Calculated properties

ZrNb2 (Fd-3m)
functional: PET-OMat-S (machine-learned potential)
bulk modulus: 131 GPa

MnPd5Ni6 (P4/mmm)
functional: MACE-MPA-0 (machine-learned potential)
bulk modulus: 166 GPa

antifluorite rubidium telluride (Fm-3m)
functional: r2SCAN+D3(BJ)
bulk modulus: 13 GPa

Ge5C3 (P-43m)
functional: MACE-MPA-0 (machine-learned potential)
bulk modulus: 178 GPa